We ran G0W0 with the Bethe-Salpeter equation (from r2SCAN) on C14H6N6Se [P-1, triclinic] and found that its energy of the lowest direct exciton by G0W0 and the Bethe-Salpeter equation is 0.99 eV and its computed binding energy of the exciton that the optical gap counts is 0.50 eV.
When Nb2O5 (niobium oxide) [C2, monoclinic] is calculated with G0W0 with the Bethe-Salpeter equation (from r2SCAN), the energy of the lowest direct exciton by G0W0 and the Bethe-Salpeter equation is 3.29 eV and the computed binding energy of the exciton that the optical gap counts is 0.45 eV.
When LiMgVO4 [Cmcm] is calculated with G0W0 with the Bethe-Salpeter equation (from r2SCAN), the energy of the lowest direct exciton by G0W0 and the Bethe-Salpeter equation is 4.11 eV and the computed binding energy of the exciton that the optical gap counts is 2.07 eV.
We ran G0W0 with the Wannier-Mott model (from r2SCAN) on HgBeSe2 (mercury beryllium selenide) [I-42d, tetragonal] and found that its energy of the lowest direct exciton by G0W0 and the Bethe-Salpeter equation is 2.09 eV.
When HgO7Sb2Sr [Imma, orthorhombic] is calculated with G0W0 with the Bethe-Salpeter equation (from r2SCAN), the energy of the lowest direct exciton by G0W0 and the Bethe-Salpeter equation is 2.72 eV and the computed binding energy of the exciton that the optical gap counts is 0.30 eV.
When Ag2O3Te [P21/c, monoclinic] is calculated with G0W0 with the Bethe-Salpeter equation (from r2SCAN), the energy of the lowest direct exciton by G0W0 and the Bethe-Salpeter equation is 3.17 eV and the computed binding energy of the exciton that the optical gap counts is 0.38 eV.
When C6N6O3 [P21, monoclinic] is calculated with G0W0 with the Bethe-Salpeter equation (from r2SCAN), the energy of the lowest direct exciton by G0W0 and the Bethe-Salpeter equation is 4.07 eV, the computed binding energy of the exciton that the optical gap counts is 1.63 eV and the binding energy of the lowest singlet exciton on G0W0's levels is 1.63 eV.
When AlFMoO4 [C2/c, monoclinic] is calculated with G0W0 with the Bethe-Salpeter equation (from r2SCAN), the energy of the lowest direct exciton by G0W0 and the Bethe-Salpeter equation is 4.55 eV and the computed binding energy of the exciton that the optical gap counts is 2.45 eV.
When cristobalite-type BO4P [I-4, tetragonal] is calculated with G0W0 with the Bethe-Salpeter equation (from r2SCAN), the energy of the lowest direct exciton by G0W0 and the Bethe-Salpeter equation is 10.38 eV and the computed binding energy of the exciton that the optical gap counts is 1.25 eV.
We ran G0W0 with the Wannier-Mott model (from r2SCAN) on As2BaGe2 [P42mc, tetragonal] (remark: with the binding by the Wannier-Mott model) and found that its energy of the lowest direct exciton by G0W0 and the Bethe-Salpeter equation is 1.06 eV.
When HgBeS2 (mercury beryllium sulfide) [I-42d, tetragonal] is calculated with G0W0 with the Wannier-Mott model (from r2SCAN), the energy of the lowest direct exciton by G0W0 and the Bethe-Salpeter equation is 2.77 eV.
We ran G0W0 with the Bethe-Salpeter equation (from r2SCAN) on KNbO2 (potassium niobium oxide) [P63/mmc, hexagonal] and found that its energy of the lowest direct exciton by G0W0 and the Bethe-Salpeter equation is 2.12 eV and its computed binding energy of the exciton that the optical gap counts is 0.16 eV.
We ran G0W0 with the Bethe-Salpeter equation (from r2SCAN) on FNbO3Sn [Pna21, orthorhombic] and found that its energy of the lowest direct exciton by G0W0 and the Bethe-Salpeter equation is 3.69 eV and its computed binding energy of the exciton that the optical gap counts is 0.58 eV.
We ran G0W0 with the Bethe-Salpeter equation (from r2SCAN) on ILa4O4Sb [C2/m, monoclinic] and found that its energy of the lowest direct exciton by G0W0 and the Bethe-Salpeter equation is 1.03 eV and its computed binding energy of the exciton that the optical gap counts is 0.22 eV.
We ran G0W0 with the Bethe-Salpeter equation (from r2SCAN) on KHf2V3O12 (potassium hafnium vanadium oxide) [R-3c, rhombohedral] and found that its energy of the lowest direct exciton by G0W0 and the Bethe-Salpeter equation is 3.85 eV and its computed binding energy of the exciton that the optical gap counts is 1.51 eV.
We ran G0W0 with the Bethe-Salpeter equation (from r2SCAN) on F5TeTl [Pnma, orthorhombic] and found that its energy of the lowest direct exciton by G0W0 and the Bethe-Salpeter equation is 6.72 eV and its computed binding energy of the exciton that the optical gap counts is 1.30 eV.
When B4O7Sr [P21212, orthorhombic] is calculated with G0W0 with the Bethe-Salpeter equation (from r2SCAN), the energy of the lowest direct exciton by G0W0 and the Bethe-Salpeter equation is 10.07 eV and the computed binding energy of the exciton that the optical gap counts is 1.21 eV.
When O5PdTe2 [P-421m, tetragonal] is calculated with G0W0 with the Bethe-Salpeter equation (from r2SCAN), the energy of the lowest direct exciton by G0W0 and the Bethe-Salpeter equation is 2.35 eV.